DFT results

YAgS2, (001) film, about 12 Å thick (on the ordered crystal's own axes)
functional: OFR2
EA: 3.43 eV

monoclinic copper bismuth oxide (CuBiO₃) (P2₁/c), (001)-oriented surface, 4.2 Å thick film
functional: PBEsol
EA: 5.08 eV

trigonal gallium aluminum phosphide (GaAl₂P₃) (P31m), (10-10)-oriented surface, 11.6 Å thick film
functional: r2SCAN+D3(BJ)-ATM
EA: 3.84 eV

rhombohedral lithium magnesium hydride (LiMgH₃) (R-3), (11-20)-oriented surface, 5.0 Å thick film
functional: r²SCAN
EA: 1.78 eV

(100)-oriented tetragonal Ga4 Ge1 Sb2 Te1 surface (I-42m), 6.0 Å thick film
functional: HISS
EA: 4.36 eV

Pb2SnSeTe2 (P3m1), (11-20) surface, 4.4 Å film
functional: MS0
EA: 3.52 eV

trigonal lithium hexafluoroplumbate(IV) (P-31m), (11-20)-oriented surface, 10.1 Å thick film
functional: LDA
EA: 7.39 eV

ordered In₀.₂₅Ga₀.₇₅Se, Al substituting for Ga (site 3 of 3) in a sheet, 1 out of 12
functional: r²SCAN
remark: doubtful
EA: 3.90 eV

(100)-oriented orthorhombic ordered Cd₀.₅Hg₀.₅S surface (Pna2₁), 7.2 Å thick film
functional: r²SCAN
EA: 4.52 eV

monoclinic scandium aluminum niobium oxide (Sc₂AlNbO₇) (Cm), (010)-oriented surface, 4.4 Å thick film
functional: r2SCAN+rVV10
EA: 1.97 eV

monoclinic magnesium mercury selenide (Mg₂HgSe₃) (Cc), (010)-oriented surface, 6.4 Å thick film
functional: LDA
EA: 4.21 eV

orthorhombic cesium lithium antimonide (CsLi₂Sb) (Pmmn), (100)-oriented surface, 14.3 Å thick film
functional: LDA
EA: 2.23 eV

BaAuBiSe3 (P21/m), (010) surface, 4.2 Å film
functional: HSE06
remark: doubtful: the cells may differ in a second way, such as a distortion that only some of them made, so their differences needn't come from the stated change
EA: 3.04 eV

monoclinic Bi3 In1 Sb2 Te9 (Cm), sheet, 1L nanosheet
functional: r2SCAN+D3(BJ)
remark: doubtful
EA: 4.53 eV

(110)-oriented tetragonal Ba3 N2 O1 Zn1 surface (P4/mmm), 5.7 Å thick film
functional: r²SCAN
EA: 1.21 eV

orthorhombic barium yttrium silver selenide (BaYAgSe₃) (Cmcm), (110)-oriented surface, 4.0 Å thick film
functional: vdW-DF3-opt2
EA: 3.89 eV

Mg2SeTe (R-3m), (11-20) surface, 8.0 Å film
functional: HSE06
EA: 3.52 eV

(11-20)-oriented trigonal As1 In4 N3 surface (P3m1), 7.3 Å thick film
functional: PBEsol
EA: 4.66 eV

(100)-oriented tetragonal As1 Cs1 K2 O4 surface (I-42m), 6.4 Å thick film
functional: HSE06
EA: 0.95 eV

TiSiO4 (P-421m), (100) surface, 8.7 Å film
functional: PBEsol
EA: 5.54 eV

tin(II) selenide, (110) film, thickness: approx. 8 Å
functional: PBEsol
EA: 3.95 eV

(010)-oriented monoclinic La1 P2 Sb1 surface (Cm), 11.9 Å thick film
functional: LAK
EA: 4.23 eV

tetragonal silver mercury aluminum sulfide (AgHg₂AlS₄) (I-42m), (100)-oriented surface, 5.8 Å thick film
functional: HSE06
EA: 3.93 eV

tetragonal gallium tin telluride (Ga₂SnTe) (I-42d), (110)-oriented surface, 10.9 Å thick film
functional: r²SCAN
EA: 3.93 eV